[LAK ΔSCF on r2SCAN geometries] non-crystalline InGaZnO4, In atom (neighbours O at 2.05, 2.09, 2.36 and 2.43 Å; H at 1.69 Å; nearest metal Ga at 3.12 Å; 1.69 Å from the defect) at an O vacancy holding two H (charge 0; as two H on metals; the missing O was bonded to 2 In and 1 Ga; nearest metals In at 2.0 Å, Ga at 2.0 Å, In at 2.9 Å, Ga at 3.6 Å and Ga at 3.9 Å) (remark: not checked against measurements; a learned potential made the glass; includes a lasting rearrangement of the glass): core-level In 3d binding-energy shift (relative to its element's mean in the defect-free film) = -0.21 eV